DFT results

| crystal | case | method | remark | result |
|---|---|---|---|---|
| aqueous Si-C bond breaking with water as the reactant (Si(OH)3-CH2SiH3 cluster for SiC or SiCO) | 4 further explicit waters, in pure water, an alternative to the lowest path found, dissociative path | LC-ωPBE-D3(BJ)/SMD//B3LYP-D4 | this method missed its lab check; rough, as a constrained structure stands in for a saddle | Gibbs energy of activation at 25 °C taken as the largest increase from the reactants or any preceding minimum 204.7 kJ/mol |
| rupture of the silicon–carbon bond of the low-k organosilicate model compound SiF3-CH3 by the HF2⁻ anion in an aqueous medium | no further explicit waters, etchant at 1 mol/L, associative path | ωB97M-V/C-PCM//B3LYP-D4 | this method missed its lab check; with so few waters the separated reactants lie too high, so the etchant seems too reactive | Gibbs energy of activation at 25 °C taken as the largest increase from the reactants or any preceding minimum 117.3 kJ/mol; log10(k_Eyring/s⁻¹) per bond at 25 °C with 1 mol/L etchant -7.8 |